{"formula": "near-interfacial V_O in an amorphous Al2O3/InGa3Zn2O8 bilayer, both layers amorphous", "case": "within a-Al2O3, 4.2 Å beyond interface 1, first shell of 4 Al", "xc": "DFT-HSE06", "remark": "one site in one model; one charge is only metastable; this method missed its lab check; includes rebonding", "optical (vertical) transition level ε_opt(0→+1) with respect to the valence band maximum of amorphous InGa3Zn2O8 [eV]": 1.61, "structural relaxation energy after vertical charging, q = 0 to q = +1 [eV]": 1.65, "configuration-coordinate difference ΔQ between the +1 and 0 charge states [amu^½ Å]": 5.5}
{"formula": "near-interfacial V_O in an amorphous HfO2/InGa3Zn2O8 bilayer, both layers amorphous", "case": "distance to interface 2 = 1.7 Å, in a-InGa3Zn2O8, nearest neighbors 2 × Ga, 1 × In, 1 × Zn", "xc": "DFT-HSE06", "remark": "one site in one model; one charge is only metastable; the glass itself may hold the carrier; a nearby site is lower; a lower state of another sort isn't counted; not converged with the cell's size; a lower structure may be missing; this method missed its lab check; includes rebonding", "optical (vertical) transition level ε_opt(+1→+2) with respect to the valence band maximum of amorphous InGa3Zn2O8 [eV]": 2.25, "structural relaxation energy after vertical charging, q = +1 to q = +2 [eV]": 1.29, "configuration-coordinate difference ΔQ between the +2 and +1 charge states [amu^½ Å]": 15.5}